1. beta-GaS (space group P63/mmc): r2SCAN+D3(BJ) lowest optical phonon at the zone centre (negative if imaginary) 22.42 cm⁻¹
2. B2 RuAl (space group Pm-3m), +2.4% biaxial strain in the (001) plane: LDA lowest optical phonon at the zone centre (negative if imaginary) 303.1 cm⁻¹
3. zirconium monocarbide (space group P63/mmc), P = 15 GPa: r2SCAN lowest optical phonon at the zone centre (negative if imaginary) 229.7 cm⁻¹
4. β-molybdenum digermanide, +0.5% (001) biaxial strain: PBEsol lowest optical phonon at the zone centre (negative if imaginary) 189.1 cm⁻¹
5. wurtzite gallium(III) arsenide, -3% (0001) biaxial strain: PBEsol+D3 lowest optical phonon at the zone centre (negative if imaginary) 48.22 cm⁻¹
6. strontium hydride chloride (space group P4/nmm): RPBE lowest optical phonon at the zone centre (negative if imaginary) 90.43 cm⁻¹, mean electronic relative permittivity 3.343, long-wavelength refractive index (mean over directions) 1.828, birefringence (extraordinary less ordinary index) -0.014
7. FeCoPt (space group C2/m): MACE-MPA-0 (machine-learned potential) lowest optical phonon at the zone centre (negative if imaginary) 82.81 cm⁻¹
8. Ba2SnSi2O8 (space group P4bm): MACE-MPA-0 (machine-learned potential) lowest optical phonon at the zone centre (negative if imaginary) 13.77 cm⁻¹
9. CuAu-ordered GaAlAs2 (space group P-4m2): LDA lowest optical phonon at the zone centre (negative if imaginary) 84.54 cm⁻¹
10. strontium pernitride (space group I4/mmm): r2SCAN lowest optical phonon at the zone centre (negative if imaginary) 247.9 cm⁻¹
11. HfPtS2Se2 (space group Pm), +4.5% shear strain between [010] and [100]: PBE+D3(BJ) lowest optical phonon at the zone centre (negative if imaginary) 74.34 cm⁻¹
12. InGa2Sb3 (space group P3m1): r2SCAN lowest optical phonon at the zone centre (negative if imaginary) 35.38 cm⁻¹
13. potassium niobium oxide (space group C2/m): PET-OMat-S+D3(BJ) (machine-learned potential) lowest optical phonon at the zone centre (negative if imaginary) -37.64 cm⁻¹
14. fluorite-type Al2Cu (space group Fm-3m): PET-OMat-S (machine-learned potential) lowest optical phonon at the zone centre (negative if imaginary) 255.7 cm⁻¹
15. La2CoTiS6 (space group P4/mmm): MACE-MPA-0 (machine-learned potential) lowest optical phonon at the zone centre (negative if imaginary) -160.3 cm⁻¹
16. CsO (space group Immm): PBEsol lowest optical phonon at the zone centre (negative if imaginary) 69.68 cm⁻¹, mean electronic relative permittivity 3.289, long-wavelength refractive index (mean over directions) 1.814
17. löllingite-type ruthenium diarsenide: SevenNet-l3i5+D3(BJ) (machine-learned potential) lowest optical phonon at the zone centre (negative if imaginary) 82.03 cm⁻¹
18. La2ScAlO6 (space group R-3), in the Y2ScAlO6 lattice: PBEsol lowest optical phonon at the zone centre (negative if imaginary) 32.67 cm⁻¹, mean electronic relative permittivity 5.019, long-wavelength refractive index (mean over directions) 2.240, birefringence (extraordinary less ordinary index) -0.068
19. ordered In0.5Sc0.5N (space group P3m1): LAK lowest optical phonon at the zone centre (negative if imaginary) 96.32 cm⁻¹
20. elemental bismuth (space group P4/nmm), P = 3 GPa: PBE lowest optical phonon at the zone centre (negative if imaginary) 31.81 cm⁻¹
21. AgPdAl2 (space group Fm-3m): PBE lowest optical phonon at the zone centre (negative if imaginary) 99.39 cm⁻¹
22. MnCoSe (space group F-43m): PBEsol lowest optical phonon at the zone centre (negative if imaginary) 191.4 cm⁻¹
23. AgSn2 (space group Fm-3m), in the IrSn2 lattice: revPBE lowest optical phonon at the zone centre (negative if imaginary) 138.5 cm⁻¹
24. wurtzite gallium(III) nitride, +3% (11-20) biaxial strain: Tersoff (force field) lowest optical phonon at the zone centre (negative if imaginary) 154.5 cm⁻¹